Simulation summary

Crystal; Case; Functional; Remark; Distance from the Al atom to its nearest bonded neighbour, O [Å]; Bader effective charge of the Al atom (negative = electrons gained) [e]
Al replacing N in the TiN(001)/m-HfO2(010)/TiN(001) stack with 3.7 additional O per square nanometre; 2.4 Å off the electrode's outermost plane at interface 1, site: 5 Ti, 9.4×10¹³ per cm²; DFT-r2SCAN; "one site in one model; the defect moves or rebonds away from this site"; 1.84; 2.55